1. InCo₆Zr₁₂ (space group Im-3): r2SCAN N_4d(EF) of Zr in states/(eV·Zr atom) 1.16, N_3d(EF) of Co in states/(eV·Co atom) 0.59, N_5s(EF) of In in states/(eV·In atom) 0.040, N_5p(EF) of In in states/(eV·In atom) 0.62